DFT results

GGA-PBEsol gives a sheet of HfZrSe4 a lattice parameter a of 3.736 Å, a unit cell dimension b of 12.91 Å, an average nearest-neighbor distance of 2.665 Å, a thickness excluding van der Waals radii of 3.162 Å, a d$_{min}$(Se–first shell) of 2.658 Å and a longest Se bond length in the first coordination shell of 2.678 Å.
GGA-PBEsol predicts that V$_3$PdCu$_3$Zn [P4mm, tetragonal] has a lattice parameter a of 3.700 Å, a cell parameter along the c axis of 7.396 Å, a density of 8.451 g/cc and an average nearest-neighbor distance of 2.558 Å.